According to r²SCAN, the magnesium–oxygen complex (MgGa–OAs) in zinc-blende gallium arsenide in F-43m, cubic (in the q = 0 charge state) (remark: such values missed their lab check; one k-point can split like atoms by about 0.3 eV) has an initial-state As 3d core-level binding energy shift relative to the pristine crystal for an atom 3.1 Å from the defect center of -0.57 eV, an initial-state chemical shift of the As 3d binding energy with respect to the defect-free host, averaged over 2 atoms located 3.3 Å from the center of the defect of -0.47 eV, an initial-state chemical shift of the As 3d binding energy with respect to the defect-free host, averaged over 2 atoms located 3.8 Å from the center of the defect of -0.04 eV, an initial-state chemical shift of the As 3d binding energy with respect to the defect-free host, averaged over 2 atoms located 4.0 Å from the center of the defect of 0.05 eV, an initial-state chemical shift of the As 3d binding energy with respect to the defect-free host, averaged over 2 atoms located 4.6 Å from the center of the defect of 0.08 eV and an initial-state As 3d core-level binding energy shift relative to the pristine crystal for an atom 5.0 Å from the defect center of 0.25 eV.